First-principles data

Ga2CrVO6 (R3), at 300 K by r2SCAN+U -> phonon frequency below which 50% of the heat is carried for a grain size of 100 nm 110 1/cm, phonon frequency below which 90% of the heat is carried for a grain size of 100 nm 288 1/cm
tetragonal TaBO₄ (I4₁/amd) by r2SCAN -> single-axis rms displacement u_rms (Ta, 0 K) 0.024 angstrom, single-axis rms displacement u_rms (B, 0 K) 0.048 angstrom, single-axis rms displacement u_rms (O, 0 K) 0.048 angstrom
orthorhombic Mg₂ScO₂(BO₃) (Pbam), conduction-band electrons by HSE06 with spin–orbit coupling -> thermoelectric power (TEP) at 900 K with doping of 1e+18 per cubic centimetre -770 μV K⁻¹, thermoelectric power (TEP) at 900 K with doping of 1e+19 per cubic centimetre -572 μV K⁻¹, thermoelectric power (TEP) at 900 K with doping of 1e+20 per cubic centimetre -374 μV K⁻¹, thermoelectric power (TEP) at 900 K with doping of 1e+21 per cubic centimetre -186 μV K⁻¹
trigonal SrZnO₂ (P3₁21) by r2SCAN -> electronic contribution to the dielectric constant 3.64, ionic dielectric constant 10.6, refraction index 1.91, n_max − n_min 0.006, reflectance in the transparent region below the gap 0.097, αe 6.78 Å³ per formula unit